We ran r²SCAN+U on BaCuCoF6 (space group C2) and found that its electron density-of-states effective mass is 35 m_e, its effective conduction band density of states (300 K) is 5.3e+21 cm⁻³, its E(next same-spin CB) − E(lowest CB) is 2.30 eV, its hole density-of-states effective mass is 34 m_e, its effective DOS N$_v$ (T = 300 K) is 5e+21 cm⁻³ and its energy separation to the next valence band of the same spin is 0.07 eV.

When Na3LaY2Te6 (space group C2/m) is calculated with r²SCAN+rVV10, the electron density-of-states effective mass is 1.3 m_e, the effective conduction band density of states (300 K) is 3.7e+19 cm⁻³, the energy of the next conduction band above the lowest one is 0.23 eV, the hole effective mass m$_h$* is 0.69 m_e, the hole density-of-states effective mass is 1.2 m_e and the effective DOS N$_v$ (T = 300 K) is 3.4e+19 cm⁻³.

When SbSBr (space group Pnma) is calculated with r²SCAN+rVV10, the electron density-of-states effective mass is 1.5 m_e, the effective conduction band density of states (300 K) is 4.6e+19 cm⁻³, the energy of the next conduction band above the lowest one is 0.00 eV, the hole effective mass m$_h$* is 1.1 m_e, the hole density-of-states effective mass is 1.5 m_e and the effective DOS N$_v$ (T = 300 K) is 4.6e+19 cm⁻³.

When Am2 Hf2 O7 (space group Fd$\bar{3}$m) is calculated with r²SCAN, the electron density-of-states effective mass is 4.6 m_e, the effective conduction band density of states (300 K) is 2.5e+20 cm⁻³, the E(next same-spin CB) − E(lowest CB) is 0.05 eV, the ΔE from CBM to opposite-spin CBM is 1.63 eV, the hole effective mass m$_h$* is 5.4 m_e and the hole density-of-states effective mass is 8.2 m_e.

When Br6 Cs2 Rh1 Tl1 (space group Fm$\bar{3}$m) is calculated with r²SCAN+rVV10, the electron density-of-states effective mass is 4.5 m_e, the effective conduction band density of states (300 K) is 2.4e+20 cm⁻³, the energy of the next conduction band above the lowest one is 0.00 eV, the hole effective mass m$_h$* is 3.8 m_e, the hole density-of-states effective mass is 14 m_e and the effective DOS N$_v$ (T = 300 K) is 1.3e+21 cm⁻³.

When Cl6 Fe1 K2 Na1 (space group Fm$\bar{3}$m) is calculated with r²SCAN+U+rVV10, the electron density-of-states effective mass is 8.3 m_e, the effective conduction band density of states (300 K) is 6e+20 cm⁻³, the E(next same-spin CB) − E(lowest CB) is 0.00 eV, the hole effective mass m$_h$* is 2.1 m_e, the hole density-of-states effective mass is 3.9 m_e and the effective DOS N$_v$ (T = 300 K) is 1.9e+20 cm⁻³.

We ran r²SCAN on Np1 O6 Rb2 Y1 (space group Fm$\bar{3}$m) and found that its electron density-of-states effective mass is 49 m_e, its effective conduction band density of states (300 K) is 8.5e+21 cm⁻³, its energy of the next conduction band above the lowest one is 0.78 eV, its hole effective mass m$_h$* is 3.0 m_e, its hole density-of-states effective mass is 25 m_e and its effective DOS N$_v$ (T = 300 K) is 3.1e+21 cm⁻³.

We ran r²SCAN on O4 Sm1 Y1 (space group Cm) and found that its electron density-of-states effective mass is 2.8 m_e, its effective conduction band density of states (300 K) is 1.2e+20 cm⁻³, its energy of the next conduction band above the lowest one is 0.57 eV, its hole effective mass m$_h$* is 1.5 m_e, its hole density-of-states effective mass is 3.0 m_e and its effective DOS N$_v$ (T = 300 K) is 1.3e+20 cm⁻³.

When C$_9$H$_{14}$O$_6$ (space group P2$_1$) is calculated with r²SCAN+rVV10, the electron density-of-states effective mass is 19 m_e, the effective conduction band density of states (300 K) is 2.1e+21 cm⁻³, the energy of the next conduction band above the lowest one is 0.07 eV, the hole effective mass m$_h$* is 9.5 m_e, the hole density-of-states effective mass is 7.3 m_e and the effective DOS N$_v$ (T = 300 K) is 4.9e+20 cm⁻³.

When Tl2MgSn2S6 (space group C2/m) is calculated with r²SCAN+rVV10, the electron density-of-states effective mass is 0.98 m_e, the effective conduction band density of states (300 K) is 2.4e+19 cm⁻³, the energy of the next conduction band above the lowest one is 0.56 eV, the hole effective mass m$_h$* is 0.48 m_e, the hole density-of-states effective mass is 0.86 m_e and the effective DOS N$_v$ (T = 300 K) is 2e+19 cm⁻³.

When Ge1 O6 Pd1 Ru1 (space group P4$_2$nm) is calculated with r²SCAN, the electron density-of-states effective mass is 3.0 m_e, the effective conduction band density of states (300 K) is 1.3e+20 cm⁻³, the E(next same-spin CB) − E(lowest CB) is 0.02 eV, the hole effective mass m$_h$* is 2.3 m_e, the hole density-of-states effective mass is 3.5 m_e and the effective DOS N$_v$ (T = 300 K) is 1.7e+20 cm⁻³.

When RbMnPuO6 (space group P312) is calculated with r²SCAN, the electron density-of-states effective mass is 9.4 m_e, the effective conduction band density of states (300 K) is 7.2e+20 cm⁻³, the E(next same-spin CB) − E(lowest CB) is 0.00 eV, the ΔE from CBM to opposite-spin CBM is 0.28 eV, the hole effective mass m$_h$* is 4.8 m_e and the hole density-of-states effective mass is 4.6 m_e.